Calculated properties

transition-state theory on r²SCAN+rVV10 (no better than guessing on published processes) gives the initial uptake of MoCl5 after the inhibitor diethyl disulfide (100 Pa; a full layer wherever it stays) on clean W(110) vs. a-Si$_3$N$_4$ bearing 4.3 NH$_2$/nm² and 4.3 NH/nm² (precursor partial pressure 10 Pa) (remark: this method missed its lab check on sticking probabilities; first steps on ideal surfaces, not a film's selectivity; one patch of a glass that a learned potential made; the slab has a lower form; this approach missed its lab check on selectivity; uptake on Si3N4 may be too high; uptake on W(110) is rough) a base-10 logarithm of the uptake rate on W(110) relative to Si$_3$N$_4$ at 250 °C of 0.0, a base-10 logarithm of the uptake rate on W(110) relative to Si$_3$N$_4$ at 400 °C of 0.1 and a base-10 logarithm of the uptake rate on W(110) relative to Si$_3$N$_4$ at 550 °C of 0.5.